Computed values

Crystal & Space group & System & Theory & QS(Au) [mm/s] & Principal component of the electric field gradient at the gold site [×10²¹ V/m²] & Electric field gradient asymmetry η at the gold nucleus \\
\hline
AuBa$_2$Si$_3$ & Fmmm & 197Au nuclear gamma resonance (NGR) spectrum & r²SCAN & 5.02 & 47.3 & 0.06 \\